{"compound": "bis(bis(trimethylsilyl)amido)germanium adsorbed on bare Cu(111)", "system": "adsorbed without dissociation, 0.67/nm²", "method": "rev-vdW-DF2", "closest bonding distance of adsorbate Ge to surface Cu [Å]": 2.49}